DFT results

| crystal | space group | case | functional | remark | result | measured |
|---|---|---|---|---|---|---|
| Ta3SbO8F4 | Fmmm, #69 | - | DFT (PBEsol) | - | average distance from Sb to its 6 nearest neighbors 1.961 Å | - |
| ordered NbS0.75SeTe0.25 | Cm, #8 | - | rev-vdW-DF2 | - | formation energy per atom -0.94 eV/atom | - |
| wurtzite InP | P63mc | - | DFT (PBEsol) | - | formation energy per atom -0.20 eV/atom | InP (sphalerite, F-43m): formation enthalpy -22 kcal/mol (298 K) |
| Mg3CdHg2Zn2Te8 | C2 | - | DFT (PBE) | - | hole effective mass (harmonic mean over directions) 0.210 m_e; energy relative to the composition-weighted average of Cd2HgZnTe4 and Mg2HgZnTe4 in their I-4 forms 0.237 meV/atom | - |
| HfGeO4 | Pc, #7 | - | HSEsol | - | computed band gap 5.14 eV | - |
| MnFe2Co2(010) surface | Imm2, #44 | 6.9 Å thick layer | DFT (PBEsol) | doubtful | mean distance to the closest neighbouring atom 2.412 Å; vertical distance between the film's topmost and bottommost nuclei 5.417 Å; minimum interatomic distance 2.383 Å | - |
| ordered CdS0.5Se0.5 | R-3m, #166 | - | DFT (PBE) | - | lattice constant a 3.963 Å; cell length c 19.45 Å; ρ_calc 6.323 g/cm^3; mean distance to the closest neighbouring atom 2.787 Å; minimum interatomic distance 2.769 Å | - |
| ordered CdS0.2Te0.8 | Cm, #8 | - | mBJ | - | computed band gap 1.43 eV | - |
| LiNiP(100) surface | P4/nmm, #129 | 3.7 Å thick layer | PET-OMat-S (machine-learned potential) | - | surface energy σ 0.85 J/m^2 | - |
| HfVO4 | F222 | - | DFT (PBEsol) | doubtful | density of electronic states g(E) within roughly 0.4 eV on either side of the Fermi level 0.440 states/eV per atom; spin polarization around the Fermi energy 91.80 % | - |
| CaCdSn2O6 | R3, #146 | - | r2SCAN+D3(BJ) | - | computed band gap 2.31 eV | - |
| ordered In0.75Ga0.25P(010) surface | Cm, #8 | 4.1 Å thick layer | MACE-MPA-0 (machine-learned potential) | - | surface energy σ 0.50 J/m^2 | - |